Calculations on MgNi4O8 [R-3m] with r²SCAN+U yield a largest local moment of 1.71 Bohr magnetons, a μ<sub>0M</sub> of 0.00 T and a FM stabilisation energy against the most favourable competing order of -4 meV per magnetic atom. With r²SCAN+rVV10, we obtain for ReRu<sub>11</sub>O<sub>48</sub> [P1, No. 1] (remark: the magnetic order is undecided) a largest local moment of 0.63 Bohr magnetons, a μ<sub>0M</sub> of 0.01 T and a FM stabilisation energy against the most favourable competing order of 0.0 meV per magnetic atom.